{"compound": "SiH3N(CH3)2* → N(CH3)2* + SiH3* over RhSi(011) in the MnP structure type (b < a < c), Si-terminated, carrying 12.6 Si/nm²", "system": "1.58 nm² cell", "method": "rev-vdW-DF2", "remark": "this method missed its lab check on clean surfaces' barriers; the surface itself rearranges; the search may have missed a lower arrangement of the layer; DFT didn't follow the whole path", "forward activation barrier from the adsorbed reactant [eV]": 0.45, "reverse barrier height, E_b,rev, from products at infinite separation on the surface [eV]": 1.02, "transition-state level on the energy profile, with the gas-phase reactant as zero [eV]": -0.38}
{"compound": "w-aluminium nitride", "system": "B_Al–Ge_Al complex, charge 0, spin 1/2, about C1 symmetry, nucleus: B with 4 N at 1.58 to 1.69 Å, part of the defect, 3.14 Å from the atom with the most spin", "method": "hybrid DFT (HSE06)", "remark": "this charge is never the stable one", "boron-11 quadrupole coupling constant (QCC) [MHz]": -0.44, "η": 0.88, "∫(ρ↑ − ρ↓) dV over the atom's Voronoi cell [electrons]": 0.022, "s-orbital spin population in the atom's PAW sphere [electrons]": 0.005, "p-orbital spin population in the atom's PAW sphere [electrons]": 0.010}
{"compound": "TiN(111)/orthorhombic Hf0.5Zr0.5O2/TiN(111) stack with 5.6 additional O atoms per nm²", "system": "Ti atom (bonded to 1 O at 1.92 Å and 4 N at 2.00 to 2.29 Å; bonded to the added N; in the electrode's outer plane that the polarization points away from) at interstitial N (1.4 Å outside the electrode's outer plane that the polarization points away from) in a stack", "method": "PBEsol ΔSCF on r2SCAN geometries", "remark": "atoms' shifts narrowly missed their lab check; one small model of the interface; the oxide has a head-to-head domain wall; includes a wider rearrangement of the stack; atoms move off their sites", "Ti 2p3/2 CEBE (zero at E_F, scale calibrated to one measured line) [eV]": 455.40, "Ti 2p core-level shift relative to the mean binding energy inside the defect-free electrode [eV]": -0.19, "Ti 2p initial-state shift with respect to the average binding energy in the electrode interior of the defect-free stack [eV]": -0.17, "screening contribution to the Ti 2p binding-energy shift, referenced to the average inside the electrode of the defect-free stack [eV]": -0.02}
{"compound": "loss of H⁺ and H2O from [Ba(C2H4NO2)(H2O)8]⁺ to give [Ba(C2H4NO2)(OH)(H2O)6] in water", "system": "ligand, in any protonation state: glycinate", "method": "PBE0-D3(BJ)/SMD//B3LYP-D4 with no outer waters and a literature proton hydration energy", "remark": "the same calculation in ωB97M-V/SMD missed its lab check; the method's mean absolute error on like measurements is 4.1 log units", "pK_a at 25 °C": 18.2}
{"compound": "hafnium zirconate (HfZrO4)", "space_group": "No. 4", "system": "Na_Zr, an ordered alloy", "method": "DD-RSH-CAM", "Na off-site displacement, q = +1 [Å]": 0.33}
{"compound": "gaseous SnF(NH2)", "system": "name: amidofluorotin", "method": "binary-encounter-Bethe (BEB) theory on Hartree-Fock orbitals with an ωB97M-V threshold", "remark": "not checked against measurements", "Maxwellian electron-impact ionization rate coefficient at T_e = 2 eV [m³/s]": 2.6e-16, "Maxwellian electron-impact ionization rate coefficient at T_e = 3 eV [m³/s]": 1.9e-15}
{"compound": "AlH(dmap) adsorbed on Ni(111)", "system": "dmap: 1-dimethylamino-2-propoxide", "method": "rev-vdW-DF2", "remark": "some starts fell apart, so it may be short-lived", "closest Al(ads)–Ni(surf) contact [Å]": 2.32, "closest O(ads)–Ni(surf) contact [Å]": 1.98, "length of the longest C-C bond within the adsorbed species [Å]": 1.53, "internal C-O bond length of the adsorbate [Å]": 1.44, "internal Al-N bond length of the adsorbate [Å]": 2.14, "r_max(C–N), adsorbate-internal bonds [Å]": 1.50}
{"compound": "GaSb", "space_group": "F-43m", "system": "recoiling Ga atom, bonded to 4 Sb, 144-atom cell at 0 K, kicked along [-1 1 0.2], 43° from pointing at a bonded neighbour, on a line that passes 0.6 Å from the Ga atom 4.3 Å ahead, one trajectory after a recoil of 7.57 eV", "method": "HSE06 on r2SCAN geometries", "remark": "not checked against measurements", "excess energy of the relaxed damaged cell over the undamaged cell [eV]": 4.65}